[r2SCAN] wurtzite ZnO, Se on the O site, most stable configuration of each charge state (remark: not checked against measurements): relaxation volume (charge +2, Fermi level at the valence band top) = 22.1 Å³, relaxation volume (charge +2, Fermi level at the conduction band bottom) = 25.3 Å³, slope of the formation energy with tensile biaxial strain in the (001) plane (charge +2, Fermi level at the valence band top) = -270 meV/%, slope of the formation energy with tensile strain under uniaxial stress along [100] (charge +2, Fermi level at the valence band top, minimum over orientations) = -84 meV/%, slope of the formation energy with tensile strain under uniaxial stress along [100] (charge +2, Fermi level at the valence band top, maximum over orientations) = -64 meV/%
[DD-r2SCAN + one-dimensional multiphonon theory with HSE06 coupling] InGaZnO₄ (space group P2/m), Zn-N pair (Zn_{Ga}–N_{O}), ordered cation arrangement, at the O site with 2 Ga and 2 Zn nearest neighbours, mean distance 1.99 Å, net magnetization 2 μB in charge state 0 and 1 μB in charge state -1, metastable structure in charge state -1 (remark: one charge is never the lowest (negative U); the pair isn't bound at some charges; other routes probably dominate; depends on where the coupling is taken; such values missed their lab check badly, and real capture can be far faster): direct multiphonon capture cross-section at 300 K (electron capture at charge 0) = 8.1e-22 cm²
[ωB97X-D3(BJ)] activated complex of the gas-phase reaction in which SiH₂Cl₂ silylates VOCl₃ to yield VO(SiHCl₂)Cl₂ and HCl, singlet-state reaction: H-Cl distance (forming bond) = 1.41 Å, H-Cl Mayer bond order (forming bond) = 0.60
[LAK on r2SCAN geometries] a-In–Ga–Zn–O with cation ratio In:Ga:Zn = 2:3:1, O atom (bonded to 2 In, 1 Ga and 1 Zn; 3.09 Å from the defect) at interstitial H (charge +1; as a hydroxyl; nearest metals Zn at 2.3 Å, Zn at 2.4 Å, Ga at 2.4 Å, Ga at 2.5 Å and In at 3.0 Å) (remark: such values missed their lab check; a learned potential made the glass): quadrupole coupling C_Q of ¹⁷O = 2.12 MHz
[r2SCAN+rVV10] non-polar orthorhombic (Pbcn) Hf0.5Zr0.5O2 with Se on 1.56% of the anion sites, fully relaxed, single Hf₁₆Zr₁₆O₆₃Se SQS: mean Bader charge of Hf = 2.73 e, mean Bader charge of Zr = 2.69 e, mean Bader charge of O = -1.36 e, mean Bader charge of Se = -1.07 e
[ωB97M-V//ωB97X-D3(BJ)] gas-phase reaction Mo(MeCp)(CO)(NO) + Si(OH)(CH3)(OSiH3)2 → MoH(OSi(CH3)(OSiH3)2)(MeCp)(CO)(NO), second reactant: a molecular model of a silanol beside a methyl; surface modeled: a low-k organosilicate (remark: not checked against measurements): activation enthalpy at 298 K (from separated reactants, singlet path) = -33.5 kJ/mol
[rev-vdW-DF2] parallel-stacked bilayer WSi₂N₄ (AbBcBbA BcCaCcB), biaxially strained by +4%, stacking written from the bottom layer up, anion sites capitalized (remark: not checked against measurements): valence band maximum relative to the vacuum above = -4.857 eV, conduction band minimum relative to the vacuum above = -3.878 eV
[r2SCAN] Si interstitial near the SiO₂/Si₃N₄ interface, depth 6.6 Å in amorphous Si₃N₄ measured from interface 2, 4 N bonds in the +4 charge state, 1 H + 2 N + 1 Si bonds in the -2 charge state (remark: one site in one model; includes a wider rearrangement of the stack; the defect moves or rebonds away from this site; not converged with the cell's size; its depth differs with its charge; the same calculation in HSE06 missed its lab check): transition level above valence band of amorphous Si3N4 (0/-2) = 2.54 eV
[r2SCAN ΔSCF] amorphous In-Ga-Zn oxide (In:Ga:Zn = 4:1:1), O atom (neighbours Ga at 1.86 Å (which has 4 O), In at 2.06 Å (6 O), In at 2.17 Å (6 O); 3.73 Å from the defect) at an O vacancy with one H 4.1 Å away (charge -1; as H on metal; the missing O was bonded to 3 In and 1 Ga; the metals nearest to the vacant site are In at 1.6 Å, In at 1.7 Å, In at 2.5 Å, In at 3.3 Å and In at 3.4 Å) (remark: not checked against measurements; a learned potential made the glass; it may ionize in a larger cell; metals trap two of the electrons, and in HSE06 such forms are almost never as stable as charge +1; without the cell's charged background, about 0.2 eV higher per unit of positive charge): core-level O 1s binding-energy shift (relative to its element's mean in the defect-free film) = -0.40 eV
[ωB97M-V/SMD//B3LYP-D4] the aqueous oxidation of the Si-Ge bond of SiH(GeH3)2-GeH3 (a cluster model of SiGe) by H2O2 with HF, 3 further explicit waters, etchant at 1 mol/L, its parts already together, multistep oxidation (remark: this method missed its lab check; the change with temperature is unreliable; ωB97M-V's barriers for Ge and SiGe are far above those from measured etch rates): Gibbs energy barrier at 80 °C (largest rise from the reactants or any minimum reached first) = 148.6 kJ/mol, log10 of the Eyring rate per bond in s⁻¹ (80 °C, 1 mol/L of preassociated etchant) = -9.1
[r2SCAN molecular dynamics] (10-10) surface of β-phase Si₃N₄, originally clean, then O-substituted (2 N replaced by 3 O, 3.0 per nm²), recoil ejection of Si from the surface, out-of-plane outward kick to Si, surface bonds 2 Si-N and 2 Si-O, 0.88 Å below the highest atom, 1.32 nm² cell, T 0 K (remark: not checked against measurements): outward kinetic energy left to the Si once it has escaped (estimated after a recoil of 21.42 eV) = 0.61 eV, outward kinetic energy left to the Si once it has escaped (estimated after a recoil of 24.13 eV) = 4.09 eV
[HSE06 ΔSCF] amorphous Al₂O₃ on (-201) β-Ga₂O₃, Ga atom (bonded to 1 H at 1.57 Å and 3 O at 1.88 to 1.93 Å; bonded to the added H; 0.2 Å into the β-Ga2O3 from the interface) at interstitial H (charge -1; 1.1 Å into the amorphous Al2O3 from the interface) in a stack (remark: atoms' shifts narrowly missed their lab check; one small model of the interface; the glass has partly ordered): core-level Ga 2p binding-energy shift (relative to the same atom without the defect) = -1.29 eV
[RPBE//rev-vdW-DF2] AlH(CH₃)/RuAl(100) (Al termination, CH₃ precoverage 6.5 nm⁻²), supercell area of 1.07 nm² (remark: the same calculation in rev-vdW-DF2 missed its lab check on clean surfaces): formation energy (against Al(s) and CH4(g)) = 1.34 eV, change in adsorption energy from the clean surface (positive if weaker) = 0.80 eV
[LAK + Landauer transport] Σ13 (31-40)[0001] symmetric tilt grain boundary in AlB2-type TiB2 (remark: the same calculation in r2SCAN missed its lab check on pure metals' clean boundaries): specific resistance = 2.75 fΩ m², mean electron reflection probability = 49.8 %, Landauer conductance per area = 0.1813 ×10¹⁵ S/m²
[PBE0-D3(BJ)/SMD//B3LYP-D4 with 12 explicit outer waters] the aqueous half-reaction [Fe(C3H4N2)(H2O)5]³⁺ + e⁻ ⇌ [Fe(C3H4N2)(H2O)5]²⁺, ligand, in any protonation state: pyrazole (remark: the method's mean absolute error on like measurements is 0.19 V): standard reduction potential vs SHE = 0.96 V
[r2SCAN] a-In-Zn-O (cation ratio In:Zn = 2:1), In atom (bonded to 5 O; to 6 O without the defect; 2.00 Å from the defect) at an O vacancy (charge 0; the missing O was bonded to 4 In; nearest metals In at 2.0 Å, In at 2.0 Å, In at 2.5 Å, In at 2.6 Å and In at 3.3 Å) (remark: such values missed their lab check, which had only other elements; a learned potential made the glass; it may ionize in a larger cell; includes a lasting rearrangement of the glass): quadrupole coupling C_Q of ¹¹⁵In = 132 MHz, field-gradient asymmetry η = 0.86
[BEEF-vdW on rescaled rev-vdW-DF2 geometries] interstitial S beneath the Si-terminated (011) surface of MnP-type RhSi, cell axes with b < a < c, 1.3 S/nm², most stable site within the top 2.15 Å (remark: the same calculation in rev-vdW-DF2 missed its lab check on pure metals; metastable, as a structure with a displaced host atom lies over 1 eV lower): absorption energy (S taken from gaseous H2S minus H2, negative if exothermic) = 2.92 eV, energy relative to S on the surface = 3.76 eV
[ωB97X-D3(BJ)] gaseous WH3(O)Cl: dipole moment = 1.35 D
[r2SCAN+rVV10] S-adsorbed Nb(110) (θ = 13.0 S/nm², initially adsorbate-free surface), removal of one surface atom as Nb(g), 0.92 nm² supercell (remark: not checked against measurements; a rebuilt layer, which a real surface needn't reach; an upper bound): removal energy (at the easiest site found, with any ligands taken from the surface) = 7.87 eV
[r2SCAN] Zn vacancy with added H near the interface of amorphous Al2O3 on ZnO(11-20), depth in ZnO = 2.3 Å, relative to interface 1 (remark: one site in one model; the same calculation in HSE06 missed its lab check): transition level above valence band of ZnO (0/-1) = 0.28 eV
[B3LYP-D4/C-PCM] second transition state in the aqueous cleavage of the Si-As bond of SiH2(OH)-AsH2 (a cluster model of arsenic-doped silicon) by NH2O⁻, 3 further explicit waters, etchant at 1 mol/L, associative path; at this point: Si-As breaks: Si-As distance (bond to the leaving group) = 3.120 Å, magnitude of the imaginary frequency = 73 cm-1
[rev-vdW-DF2] (111) face of bare platinum, ordered monolayer of the amine C8H19N (R-NH2 → RNH2*, R = octyl) (remark: not checked against measurements; a small difference, which magnifies errors): reaction energy per added molecule (on going from 3.75 to 4.28 per nm², negative if favourable) = -1.0 eV, reaction energy per added molecule (on going from 4.28 to 5.00 per nm², negative if favourable) = -0.9 eV
[r2SCAN] amorphous In-Ga-Zn oxide (In:Ga:Zn = 1:3:6), Ga atom (with a share of the trapped electrons; neighbours O at 1.87, 1.99, 2.00 and 2.07 Å; nearest metal Ga at 2.47 Å; 2.6 Å from the defect) at interstitial H (charge -1; as a hydroxyl; nearest metals Zn at 2.4 Å, In at 2.6 Å, Ga at 2.6 Å, Ga at 2.6 Å and Zn at 2.7 Å) (remark: such values missed their lab check; a learned potential made the glass; metals trap two of the electrons, and in HSE06 such forms are almost never as stable as charge +1): quadrupole coupling C_Q of ⁷¹Ga = -19.5 MHz, field-gradient asymmetry η = 0.71
[HSE06] Si vacancy near the interface of nitrided SiO2 on Si(110), Δz = 2.7 Å into Si from interface 1, site with coordination 4 (all Si) (remark: one site in one model; its rebonding leaves an atom further out short of a bond): net spin moment (charge state +1) = 1 μB, shortest distance across the vacancy, Si-Si (charge state +1) = 2.36 Å, largest Hirshfeld spin of one atom, on Si (charge state +1) = 0.46 μB
[rev-vdW-DF2] reaction Ti(N(CH3)2)2Cl2* → Ti(N(CH3)2)2Cl* + Cl* on Si-terminated C54-TiSi2(111) precovered with 13.9 H per nm², supercell area of 1.36 nm² (remark: this method missed its lab check on clean surfaces' barriers; the surface itself rearranges; may include a further rebuilding of the surface; any barrier to entering the layer is left out): energy of the transition state relative to the gas-phase reactant = 0.30 eV
[r2SCAN+rVV10//rev-vdW-DF2] Mo(PhEt)2 adsorbed on Mo(321) precovered with 7.8 O per nm², 1.67 nm² cell, PhEt: ethylbenzene (remark: the same calculation in rev-vdW-DF2 missed its lab check on clean surfaces; a pose with a barely broken bond is lower; an adsorbate's ring lies on the surface, and has nearly left its metal; an adsorbed state may be short-lived; it binds differently on the clean surface): change in adsorption energy from the clean surface (positive if weaker) = 3.32 eV
[ωB97X-D3(BJ)] the reactant complex of the gas-phase protolysis Al(CH3)(OH)2 + H2O → Al(OH)3 + CH4, singlet: H-C distance (bond that the reaction forms) = 3.84 Å, H-C Mayer bond order (bond that the reaction forms) = 0.00
[LAK on r2SCAN geometries] bulk InSb (F-43m) in which 1.56% of the indium sites are occupied by silicon (impurity density 2.3×10²⁰ cm⁻³), periodic doping, neutral charge state, lattice vectors held at pristine r2SCAN+rVV10 values, SOC off (remark: not checked against measurements; the sampled k-points may miss some valleys): Fermi level above the conduction band edge (undoped host with as many electrons in jellium) = 0.762 eV
[r2SCAN-D4/SMD//B3LYP-D4] the aqueous cleavage of the Si-Ge bond of Si(OH)3-GeH3 (a cluster model of SiGe) by F⁻ with NH4⁺, 3 further explicit waters, etchant at 1 mol/L, its parts already together, associative path (remark: this method missed its lab check): Gibbs energy of the product complex relative to the separated reactants (25 °C) = -79.5 kJ/mol
[r2SCAN] a-In–Ga–Zn–O with cation ratio In:Ga:Zn = 2:1:3, O atom (bonded to 1 In and 4 Zn; 2.83 Å from the defect) at interstitial H (charge -1; as H on metal; nearest metals Zn at 1.7 Å, Zn at 1.9 Å, Zn at 2.5 Å, Zn at 2.8 Å and Zn at 3.1 Å) (remark: not checked against measurements; a learned potential made the glass; usually not the lowest form at this charge; includes a lasting rearrangement of the glass; without the cell's charged background, about 0.2 eV higher per unit of positive charge; with the core hole its sign may differ): initial-state O 1s binding-energy shift (relative to its element's mean in the defect-free film) = 0.55 eV, initial-state O 1s binding-energy shift (relative to the same atom without the defect) = -0.22 eV
[HSE06] Al8SbAs7 (space group F-43m), Cd on Al's site, an ordered alloy, on the 16e site with 3 As + 1 Sb neighbours at a mean 2.49 Å, with the pure elements as reservoirs (remark: not checked against measurements): formation energy with Fermi level in mid gap = 1.41 eV, most stable charge with Fermi level in mid gap = -1 e, formation energy with Fermi level at valence band top (charge 0) = 1.50 eV, formation energy with Fermi level at valence band top (charge -1) = 2.24 eV
[HSE06] tantalum occupying one tungsten site in a single layer of 2H-WS₂ in vacuum with both in-plane lattice constants expanded by 2% (remark: a lower bound, as the guest's own compounds aren't counted; not checked against measurements): formation energy when neutral (W-rich, with Ta from bcc Ta) = -0.83 eV, formation energy when neutral (S-rich, with Ta from bcc Ta) = -3.53 eV